DFT results

1. α-cristobalite SiO2(101) with 4.9 single silanols per nm², band of the bend of OH bonded to Si (the 2nd highest in wavenumber of 4 such; one mode per cell) at the reacting site after the step O-H* + Si(nPr)(OMe)3 → O-Si(nPr)(OMe)2* + MeOH, 1.6 nm² cell: DFT-PBEsol (remark: not checked against measurements; the product may have lower forms) infrared intensity (per cell, field normal to the surface) 4.0 km/mol